First-principles data

YVO3 in Pnma, bands: r2scan, kelvin: 600; r²SCAN+DMFT on the frontier bands at 600 K; instantaneous local moment along one axis by DMFT on the frontier bands 1.99 μB